1. cubic Si (Fd-3m, #227), Si knock-on, bonded to 4 Si, 144-atom cell at 0 K, kicked about 3° off [100], 52° from pointing at a bonded neighbour, on a line that passes 1.9 Å from the Si atom 1.4 Å ahead: r2SCAN molecular dynamics (remark: not checked against measurements; may be too low, as the damage wasn't relaxed; from the kinematics of one head-on collision with a free atom) minimum H ion energy to give the threshold recoil (for any lasting damage) 112 eV, minimum He ion energy to give the threshold recoil (for any lasting damage) 34.3 eV, minimum B ion energy to give the threshold recoil (for any lasting damage) 18.7 eV, minimum F ion energy to give the threshold recoil (for any lasting damage) 15.6 eV, minimum Ar ion energy to give the threshold recoil (for any lasting damage) 15.5 eV, minimum As ion energy to give the threshold recoil (for any lasting damage) 18.9 eV
2. cubic SiGe (F-43m, #216), Ge knock-on, bonded to 4 Si, 144-atom cell at 0 K, kicked along [0.75 0.4 1], 54° from pointing at a bonded neighbour, on a line that passes 1.3 Å from the Ge atom 3.7 Å ahead: r2SCAN molecular dynamics (remark: not checked against measurements; may depend on the cell's size, as an interstitial ended nearer an image of its vacancy; from the kinematics of one head-on collision with a free atom) minimum H ion energy to give the threshold recoil (for any lasting damage) 439 eV, minimum He ion energy to give the threshold recoil (for any lasting damage) 120 eV, minimum B ion energy to give the threshold recoil (for any lasting damage) 52.5 eV, minimum F ion energy to give the threshold recoil (for any lasting damage) 36.1 eV, minimum Ar ion energy to give the threshold recoil (for any lasting damage) 25.9 eV, minimum As ion energy to give the threshold recoil (for any lasting damage) 23.7 eV
3. hexagonal AlN (P63mc, #186), Al knock-on, wurtzite structure, bonded to 4 N, 192-atom cell at 0 K, kicked about 3° off the line of one of its bonds, towards that neighbour, 3° from pointing at a bonded neighbour, 108° from the c axis, on a line that passes 0.1 Å from the N atom 1.9 Å ahead: r2SCAN molecular dynamics (remark: not checked against measurements; from the kinematics of one head-on collision with a free atom) minimum H ion energy to give the threshold recoil (for any lasting damage) 142 eV, minimum He ion energy to give the threshold recoil (for any lasting damage) 43.8 eV, minimum B ion energy to give the threshold recoil (for any lasting damage) 24.1 eV, minimum F ion energy to give the threshold recoil (for any lasting damage) 20.3 eV, minimum Ar ion energy to give the threshold recoil (for any lasting damage) 20.5 eV, minimum As ion energy to give the threshold recoil (for any lasting damage) 25.3 eV
4. cubic GaAs (F-43m, #216), As knock-on, bonded to 4 Ga, 144-atom cell at 0 K, kicked about 3° off [-1-1-1], 3° from pointing at a bonded neighbour, on a line that passes 0.1 Å from the Ga atom 2.5 Å ahead: r2SCAN molecular dynamics (remark: not checked against measurements; from the kinematics of one head-on collision with a free atom) minimum H ion energy to give the threshold recoil (for any lasting damage) 198 eV, minimum He ion energy to give the threshold recoil (for any lasting damage) 54.0 eV, minimum B ion energy to give the threshold recoil (for any lasting damage) 23.6 eV, minimum F ion energy to give the threshold recoil (for any lasting damage) 16.1 eV, minimum Ar ion energy to give the threshold recoil (for any lasting damage) 11.5 eV, minimum As ion energy to give the threshold recoil (for any lasting damage) 10.4 eV
5. cubic C (Fd-3m, #227), C knock-on, bonded to 4 C, 184-atom cell at 0 K, kicked along [-1 -0.48 0.9], 16° from pointing at a bonded neighbour, on a line that passes 0.4 Å from the C atom 1.5 Å ahead: r2SCAN molecular dynamics (remark: not checked against measurements; from the kinematics of one head-on collision with a free atom) minimum H ion energy to give the threshold recoil (for any lasting damage) 188 eV, minimum He ion energy to give the threshold recoil (for any lasting damage) 71.7 eV, minimum B ion energy to give the threshold recoil (for any lasting damage) 53.9 eV, minimum F ion energy to give the threshold recoil (for any lasting damage) 56.7 eV, minimum Ar ion energy to give the threshold recoil (for any lasting damage) 75.7 eV, minimum As ion energy to give the threshold recoil (for any lasting damage) 113 eV
6. Si3N4, N knock-on, β-Si3N4 structure, off the threefold axes, bonded to 3 Si, 182-atom cell at 0 K, kicked about 3° off the line of one of its bonds, towards that neighbour, 3° from pointing at a bonded neighbour, 90° from the c axis, on a line that passes 0.1 Å from the Si atom 1.7 Å ahead: r2SCAN molecular dynamics (remark: not checked against measurements; from the kinematics of one head-on collision with a free atom) minimum H ion energy to give the threshold recoil (for any lasting damage) 179 eV, minimum He ion energy to give the threshold recoil (for any lasting damage) 64.8 eV, minimum B ion energy to give the threshold recoil (for any lasting damage) 45.6 eV, minimum F ion energy to give the threshold recoil (for any lasting damage) 45.8 eV, minimum Ar ion energy to give the threshold recoil (for any lasting damage) 58.3 eV, minimum As ion energy to give the threshold recoil (for any lasting damage) 84.4 eV
7. Al2O3, O knock-on, corundum structure, bonded to 4 Al, 190-atom cell at 0 K, kicked along [-0.77 -0.23 1 0.05], 53° from pointing at a bonded neighbour, on a line that passes 0.6 Å from the O atom 2.5 Å ahead: r2SCAN molecular dynamics (remark: this method missed its lab check in oxides; from the kinematics of one head-on collision with a free atom) minimum H ion energy to give the threshold recoil (for any lasting damage) 106 eV, minimum He ion energy to give the threshold recoil (for any lasting damage) 37.0 eV, minimum B ion energy to give the threshold recoil (for any lasting damage) 24.6 eV, minimum F ion energy to give the threshold recoil (for any lasting damage) 23.9 eV, minimum Ar ion energy to give the threshold recoil (for any lasting damage) 29.0 eV, minimum As ion energy to give the threshold recoil (for any lasting damage) 40.9 eV
8. cubic MgO (Fm-3m, #225), Mg knock-on, bonded to 6 O, 184-atom cell at 0 K, kicked along [-0.1 0.11 -1], 8° from pointing at a bonded neighbour, on a line that passes 0.3 Å from the O atom 2.1 Å ahead: r2SCAN molecular dynamics (remark: this method missed its lab check in oxides; from the kinematics of one head-on collision with a free atom) minimum H ion energy to give the threshold recoil (for any lasting damage) 608 eV, minimum He ion energy to give the threshold recoil (for any lasting damage) 192 eV, minimum B ion energy to give the threshold recoil (for any lasting damage) 109 eV, minimum F ion energy to give the threshold recoil (for any lasting damage) 94.4 eV, minimum Ar ion energy to give the threshold recoil (for any lasting damage) 98.9 eV, minimum As ion energy to give the threshold recoil (for any lasting damage) 126 eV